Calculated properties

beta-gallium(III) oxide (No. 12), pair made of a Zn dopant on a Ga site and a Mg dopant on a Ga site (ZnGa–MgGa) / PBE0 (remark: the host may rearrange around Mg_Ga–Zn_Ga(+1)) / E$_{bind}$ (positive means attraction) for (Mg$_\text{Ga}$-Zn$_\text{Ga}$)$^{•}$ formed from Mg$_\text{Ga}^{×}$ + Zn$_\text{Ga}^{•}$ 0.41 eV
NaLaGa4S8 (Fddd), Ga vacancy, site 32h at 0.09 0.3 0.25 / r²SCAN with HSE06 band edges (remark: further charges may be stable) / E(3+/1+) - E$_{VBM}$ 0.55 eV / E$_{CBM}$ - E(3+/1+) 2.67 eV / E(1+/1−) - E$_{VBM}$ 1.62 eV / E$_{CBM}$ - E(1+/1−) 1.60 eV / E(1−/3−) - E$_{VBM}$ 2.02 eV / E$_{CBM}$ - E(1−/3−) 1.20 eV
orthorhombic Rb$_{2}$S$_{5}$ (rubidium pentasulfide) (No. 19), (0 1 1) facet, terminated by Rb (out of Rb$_{2}$S$_{2}$) over a half-occupied layer of S, RbS$_{2}$ (out of Rb$_{2}$S$_{2}$) and S / r²SCAN+rVV10 / surface energy σ 0.33 J m⁻²
cubic Cu$_{3}$TaTe$_{4}$ (copper tantalum telluride) (No. 215), (1 1 1) facet, terminated by Ta over Te and, on the other side, terminated by 3 Cu over 3 Te / r²SCAN+rVV10 / surface energy averaged over both terminations 0.76 J m⁻² / tensile surface stress averaged over both faces and all in-plane directions 0.1 N/m